Calculated properties

Si, selenium–vacancy pair (Vac_{Si}–Se_{Si}), charge 0, spin 1, about C3v symmetry, nucleus: Si with 4 Si at 2.36 Å, 3.96 Å from the atom with the most spin, mean of 3 alike; HSE06 (remark: the ground state is unsure; the isotropic part lacks core polarization); principal ²⁹Si hyperfine value (smallest in size) -8.29 MHz; principal ²⁹Si hyperfine value (middle in size) -8.53 MHz; principal ²⁹Si hyperfine value (largest in size) -13.2 MHz
4H-SiC (P6_3mc), hydrogen-phosphorus pair (H_{i}–P_{C}), 4H polytype, charge +1, spin 1/2, on the hexagonal site of C, about Cs symmetry, nucleus: Si with 3 C at 1.85 to 1.86 Å and 1 P at 2.18 Å, 3.88 Å from the atom with the most spin; HSE06 (remark: this charge is never the stable one; the isotropic part lacks core polarization); principal ²⁹Si hyperfine value (smallest in size) -57.8 MHz; principal ²⁹Si hyperfine value (middle in size) -58.3 MHz; principal ²⁹Si hyperfine value (largest in size) -110 MHz
α-quartz SiO2, magnesium-arsenic pair (Mg_{Si}–As_{Si}), charge 0, spin 1/2, about C1 symmetry, nucleus: Si with 4 O at 1.61 Å, 1.61 Å from the atom with the most spin; HSE06 (remark: HSE06, which gave the structure, may spread the hole too far; the isotropic part lacks core polarization); principal ²⁹Si hyperfine value (smallest in size) 22.1 MHz; principal ²⁹Si hyperfine value (middle in size) 23.4 MHz; principal ²⁹Si hyperfine value (largest in size) 24.9 MHz
beta-Si3N4 (P63/m), C on N's site next to C on N's site, charge -1, spin 1/2, on the N site with 3 Si at a mean 1.73 Å and the N site with 3 Si at a mean 1.73 Å, about C3h symmetry, nucleus: Si with 4 N at 1.70 to 1.74 Å, 4.3 Å from the atom with the most spin, mean of 3 alike; HSE06 (remark: this charge is never the stable one; the isotropic part lacks core polarization); principal ²⁹Si hyperfine value (smallest in size) 2.36 MHz; principal ²⁹Si hyperfine value (middle in size) 2.54 MHz; principal ²⁹Si hyperfine value (largest in size) 2.96 MHz